Calculated properties

We ran DD-PBE0 on an interstitial H2O (molecular or as 2 OH) in a-In-Ga-Zn-O with In:Ga:Zn = 4:1:1 (remark: a learned potential made the glass; not checked against measurements, and a related check on crystals missed) and found that its standard deviation over sites beside voids of the energy as two hydroxyls less that as the whole molecule is 0.35 eV. We ran LAK on r²SCAN geometries on an O atom (bonded to 1 In, 1 Ga and 1 Zn; to 1 In, 1 Ga and 2 Zn without the defect; 2.89 Å from the defect) at an O vacancy (charge +2; the missing O was bonded to 2 In and 2 Zn; nearest metals Zn at 2.3 Å, In at 2.6 Å, Zn at 2.8 Å, In at 2.8 Å and Ga at 3.1 Å) in In-Ga-Zn oxide (amorphous, 5:1:3 metal atomic ratio) (remark: such values missed their lab check; a learned potential made the glass; includes a lasting rearrangement of the glass) and found that its quadrupole coupling C_Q of ¹⁷O is 4.23 MHz.